DFT results

Within r2SCAN meta-GGA, Sn2O(SO4) (P-42_1c, tetragonal) is found to have a ΔHf of -1.45 eV per atom.
Ca4Au5Zn3 (Pm) was studied in r2SCAN meta-GGA, where its ΔHf equals -0.69 eV per atom.
Within r2SCAN meta-GGA, RaSiH6 (R-3m, rhombohedral) is found to have a ΔHf of -0.27 eV per atom.
strontium nickel palladium arsenide (SrNiPdAs2) (P4/nmm, tetragonal) was studied in r2SCAN meta-GGA, where its ΔHf equals -0.73 eV per atom.
C14H14Cl2CoN4 (P21) was studied in r2SCAN+rVV10, where its ΔHf equals -0.09 eV per atom.
rubidium americium chloride (RbAmCl6) (C2/m, monoclinic) was studied in r2SCAN+rVV10, where its ΔHf equals -1.77 eV per atom.
Within r2SCAN+U, FeCr3(PO4)6 (P1, triclinic) is found to have a ΔHf of -2.10 eV per atom.
Na2Mn(AsO4)(CO3) (P21/m) was studied in r2SCAN+U, where its ΔHf equals -1.85 eV per atom.